1. β-Si₃N₄, chromium substitutional on silicon, charge -1, spin 3/2, about Cs symmetry, nucleus: Cr with 4 N at 1.89 to 1.91 Å, part of the defect and with the most spin: HSE06 (remark: transition-metal guests' couplings missed their lab check; the orbital term is left out, and may be large) ⁵³Cr hyperfine tensor eigenvalue with the smallest absolute value 16.1 MHz, ⁵³Cr A-tensor principal component of second-largest magnitude 17.9 MHz, largest-magnitude principal value of the ⁵³Cr hyperfine tensor 33.8 MHz, core spin-polarisation contribution to the ⁵³Cr Fermi contact term 49.8 MHz
2. 4H-SiC, chromium substitutional on silicon, 4H polytype, charge -1, spin 3/2, on the quasi-cubic site of Si, about Cs symmetry, nucleus: Cr with 4 C at 2.00 to 2.03 Å, part of the defect and with the most spin: HSE06 (remark: transition-metal guests' couplings missed their lab check; the orbital term is left out, and may be large) ⁵³Cr hyperfine tensor eigenvalue with the smallest absolute value 6.82 MHz, ⁵³Cr A-tensor principal component of second-largest magnitude 18.6 MHz, largest-magnitude principal value of the ⁵³Cr hyperfine tensor 23.5 MHz, core spin-polarisation contribution to the ⁵³Cr Fermi contact term 51.3 MHz